DFT results

According to HSE06+D3(BJ), MoS2Se2V (P-6m2, hexagonal) has an E_form of -0.9 eV/atom. According to SevenNet-0 (machine-learned potential), BaBiO6SrTa (Cm, monoclinic) has an E_form of -2.6 eV/atom.